Calculated properties

At the SOGGA11 level, ZnMg5Be2S8 in C2, No. 5 shows a mixing energy relative to BeZn3S4 and BeMg3S4 in the I-42m structure of 1.036 meV/atom.